Simulation summary

We ran r²SCAN on the (301) surface of LaMn2B6 in Immm and found that its E_surf is 2.22 J/m^2.
We ran r²SCAN on rhombohedral ZrNb2Fe4Co(10-11) surface in R3m, no. 160 and found that its E_surf is 2.52 J/m^2.
We ran r²SCAN on the (10-11) surface of akimotoite (MgSiO3) in R-3 and found that its E_surf is 1.28 J/m^2.
We ran r²SCAN on fluorite-type AuGa2(331) surface and found that its E_surf is 0.78 J/m^2.
We ran r²SCAN on hexagonal Zr3N(11-21) surface in P6322, no. 182 and found that its E_surf is 1.91 J/m^2.
We ran r²SCAN+D4 on trigonal sulphur(10-10) surface in P3221, no. 154 and found that its E_surf is 0.13 J/m^2.
We ran GGA-PBEsol on cubic Co3Zn3C(331) surface in Fd-3m, no. 227 (spin polarisation off) and found that its E_surf is 1.44 J/m^2.
When rhombohedral BaNi6Cr6GeO18(02-21) surface in R-3, no. 148 is calculated with r²SCAN (remark: may be polar), the E_surf is 1.55 J/m^2.
When tetragonal ScPtAl(110) surface in I4mm, no. 107 is calculated with r²SCAN, the E_surf is 1.12 J/m^2.
We ran r²SCAN+rVV10 on tetragonal LiMo4Co5Ge5(110) surface in I-4, no. 82 (spin polarisation off) and found that its E_surf is 2.58 J/m^2.
We ran r²SCAN+rVV10 on monoclinic MnNS(001) surface in C2/m, no. 12 and found that its E_surf is 0.08 J/m^2.
We ran r²SCAN+rVV10 on the (001) surface of BaTi2Te4 in P2/m (remark: perhaps lowered by a distortion) and found that its E_surf is 0.45 J/m^2.
When tetragonal Cs5Au6(110) surface in P4/mmm, no. 123 is calculated with r²SCAN, the E_surf is 0.10 J/m^2.
When the (0001) surface of Th2PaAuAs2 in P-3m1 is calculated with r²SCAN+rVV10, the E_surf is 1.54 J/m^2.
We ran r²SCAN on hexagonal Co2ZnSi(0001) surface in P-6m2, no. 187 and found that its E_surf is 1.64 J/m^2.
When the (110) surface of Co2GeSi in P21 (no spin) is calculated with r²SCAN, the E_surf is 1.67 J/m^2.